We ran r2SCAN+D4 on Te substituting for I in AuI [P42/ncm] (under +3% of biaxial strain in the (001) plane, 25% Te) (remark: doubtful: the moment doesn't fit the electron count, so bands are partly filled on this k-mesh) and found that its total magnetization of the cell is 0.788 μ_B and its largest on-site spin moment is 0.381 μ_B.
When Ta incorporated on the W sublattice in WMoSe4 [P-6m2] (site fraction 1/4) is calculated with GGA-PBE (remark: doubtful: the moment doesn't fit the electron count, so bands are partly filled on this k-mesh), the total magnetization of the cell is 0.625 μ_B and the largest on-site spin moment is 0.139 μ_B.
We ran revTPSS on a neutral Co vacancy in spinel CoCr2O4 [Fd-3m] (28-atom cell) and found that its total magnetization of the cell is 13 μ_B and its largest on-site spin moment is 2.643 μ_B.
When S incorporated on the N sublattice in Sr2CN2Cl2 [C2/m] (25% S substitution) is calculated with GGA-PBEsol, the total magnetization of the cell is 1 μ_B and the largest on-site spin moment is 0.187 μ_B.